## amorphous InGaZnO₄ surface with OH at an areal density of 6.9 nm⁻², adsorbed product of the step O-GaEt2* + H2O → O-GaEt(OH)* + C2H6 (earlier: GaEt3 binds at O-H and loses Et as C2H6), 0.86 nm⁻² coverage
r2SCAN on r2SCAN+rVV10 geometries results
remark: one small patch, and a learned potential made the glass; the surface is metastable, as it has a lower form; the product may have lower forms
change in the vacuum energy level from the adsorbate-free to the adsorbate-covered surface: 0.05 eV